| Formula | Symmetry | System | Theory | Remark | Result |
|---|---|---|---|---|---|
| beta-Si3N4 | P63/m | P on Si's site next to Si on N's site | PBE0 | P_Si–Si_N(-1) can rearrange into a lower defect; P_Si–Si_N(-2) can rearrange into a lower defect; P_Si–Si_N can rearrange into a lower defect | charge-state transition level (1-/2-) referenced to the VBM 5.29 eV |
| bixbyite O₃Y₂ | - | In_Y center, Wyck. 8a, frac. coords. 0 0 0, most defect-favoring growth limit | r²SCAN with HSE06 band edges | - | formation energy with the Fermi level at midgap 0.37 eV |
| Bi2S3 | C2/m | (20-1) surface, ending in S over S and 2 Bi, from the bulk band edges | HSE06 | - | electron affinity 5.07 eV |
| CdSe₂Zn | P4̄m2 | Cd_Zn center, at the defect's most favorable μ limit | r²SCAN+rVV10 with HSE06 band edges | - | formation energy with the Fermi level at midgap 0.00 eV |
| Sr2ZrO4 | Pbam | Cl on O's site, site 4g at 0.21 0.05 0 | r²SCAN with HSE06 band edges | further charges may be stable | charge-state transition level (1+/0) referenced to the VBM 4.51 eV; charge-state transition level (1+/0) under the CBM 0.60 eV |
| V2Te2O9 | Fdd2 | (110) surface, ending in O over O, O, Te, VO, TeO, VO3 and 2 O, from the bulk band edges | r2SCAN | - | electron affinity 5.86 eV |
| CaGeMg | Pnma | (101) facet, top layer CaGe, then Ca, from the bulk band edges | HSE06 | - | electron affinity 2.62 eV |
| alpha-NaFeO2-type SrHfN2 | R-3m | La on Sr's site, in the growth that favours it most | r²SCAN with HSE06 band edges | Its formation energy is below zero at every Fermi level, so either the crystal takes up this defect in bulk, or a competing phase that would limit it isn't listed | formation energy with the Fermi level at midgap -0.85 eV |
| AgInS₂ | R3̄m | N_S center | r²SCAN with HSE06 band edges | - | charge-state transition level (0/1-) referenced to the VBM 0.02 eV; charge-state transition level (0/1-) under the CBM 0.89 eV |
| CdBeS2 | Pmc21 | (010) surface, ending in Cd over S, from the bulk band edges | r2SCAN | - | electron affinity 3.26 eV |
| cubic AsB | F4̄3m | Ge_As center | r²SCAN with HSE06 band edges | - | charge-state transition level (0/1-) referenced to the VBM 0.07 eV; charge-state transition level (0/1-) under the CBM 1.76 eV |
| Ge₄SSe₃ | P1̄ | Ta_Ge center, Wyckoff 2i, x = 0.24, y = 0.62, z = 0.62, growth conditions giving the defect its lowest formation energy | r²SCAN+rVV10 with HSE06 band edges | - | formation energy at the VBM for charge state +3 2.12 eV; formation energy at the VBM for charge state +2 2.12 eV; formation energy at the VBM for charge state +1 2.49 eV; formation energy at the VBM for charge state 0 3.15 eV; formation energy at the VBM for charge state -1 4.12 eV; formation energy at the VBM for charge state -2 5.36 eV |
| DyCo(CN)6 | P63/mmc | (10-10) surface, ending in 2 N over Dy, from the bulk band edges | r2SCAN | 4f levels left out | electron affinity 3.00 eV |
| LiO₈Ta₃ | C2/c | Taᵢ center, at the defect's most favorable μ limit | r²SCAN with HSE06 band edges | further charges may be stable | formation energy with the Fermi level at midgap -5.01 eV |
| BaIrO₂ | Cmcm | (010) facet, top layer Ba, then 2 O | r2SCAN | - | Ba surface-atom displacement along the outward normal, referenced to the slab center -0.19 Å |
| Sc₂S₁.₅Se₁.₅ | Fddd | substitutionally disordered alloy | HSE06 | - | calculated electronic band gap Eg with SOC included 1.55 eV; calculated lowest direct bandgap 1.67 eV; calculated Eg bowing factor 0.29 eV; band gap bowing with SOC 0.34 eV |
| Br₆LaY | C2/m | - | r²SCAN+rVV10 | - | calculated single-layer band gap 4.02 eV; calculated minimum direct band gap of the monolayer 4.06 eV |
| As₂O₇Zn₂ | C2/c | V_Zn center, 8f site, fractional coordinates 0.18, 0.31, 0.71 | HSE06 | - | charge-state transition level (1-/2-) referenced to the VBM 1.48 eV; charge-state transition level (1-/2-) under the CBM 2.72 eV |
| Al₄GeO₈ | C2/m | Mg_Al center, Wyckoff 4i, x = 0.24, y = 0, z = 0.64, growth conditions giving the defect its lowest formation energy | r²SCAN with HSE06 band edges | further charges may be stable | formation energy at the VBM for charge state 0 1.59 eV; formation energy at the VBM for charge state -1 3.29 eV |
| Hf5Si3 | P63/mcm | (10-11) surface, ending in Si over Hf | r2SCAN | - | vacuum work function 3.61 eV |
| Cu₃MnS₄ | I4̄2m | (112) facet, top layer 0.5 S (out of 4 S), then Cu₃Mn and, on the other side, top layer 3.5 S (out of 4 S), then Cu₃Mn | r2SCAN | - | mean surface excess energy per unit area 0.57 J/m2; average tensile surface stress (τ11 + τ22)/2 -0.4 N/m |
| Co(C4H6N8)(N3)2 | P-1 | (010) surface, ending in 3 N (out of CH2N4) over Co, 2 N, CH2N4 and N and, on the other side, ending in 2 N over CH2N (out of CH2N4) and N | r²SCAN+rVV10 | - | mean surface excess energy per unit area 0.29 J/m2; average tensile surface stress (τ11 + τ22)/2 0.2 N/m |
| SrCuSF | P4/nmm | N on S's site, in the growth that favours it most | r²SCAN with HSE06 band edges | - | formation energy at the VBM for charge state -1 5.07 eV |
| cuprite Cu₂O | - | V_O center, at the defect's most favorable μ limit | r²SCAN with HSE06 band edges | further charges may be stable | formation energy at the VBM for charge state 0 0.54 eV |